Computed values

In2STeSe (Cc) was studied in MS2 (remark: doubtful: it includes the strain energy of another functional's geometry), where its excess enthalpy over a mechanical mixture of Imm2 In<sub>2</sub>STe<sub>2</sub> and Imm2 In<sub>2</sub>SSe<sub>2</sub> equals 3.368 meV atom⁻¹.
In4S2Te3Se (P1) was studied in LDA (remark: doubtful: it includes the strain energy of another functional's geometry), where its excess enthalpy over a mechanical mixture of Imm2 In<sub>2</sub>STe<sub>2</sub> and Imm2 In<sub>2</sub>SSe<sub>2</sub> equals 4.380 meV atom⁻¹.